DFT results

Q: What does DFT (r2SCAN) give for monoclinic As4 P2 Pt4 Tl1 (#9)?
A: The E_f is -0.55 eV/atom.

Task: estimate the BEEF-vdW result for tetragonal ordered Cs0.5Rb0.5F (#123).
Answer: E_f -2.79 eV/atom

Q: What does DFT (r2SCAN) give for orthorhombic As1 Mo1 Tc1 (#62)?
A: The E_f is -0.06 eV/atom.

Q: What does DFT (r2SCAN) give for rhombohedral In1 O3 Sc1 (#161)?
A: The E_f is -2.81 eV/atom.

Q: What does DFT (r2SCAN) give for cubic Al20 Sr1 Ti2 (#227)?
A: The E_f is -0.19 eV/atom.

Q: What does DFT (r2SCAN) give for orthorhombic Cu4 Ge4 La3 (#71)?
A: The E_f is -0.64 eV/atom.

Q: What does r²SCAN+rVV10 give for trigonal As1 Ge9 (#156)?
A: The E_f is 0.07 eV/atom.

Q: What does r²SCAN+rVV10 give for CsCuO (Cmcm)?
A: The E_f is -1.09 eV/atom.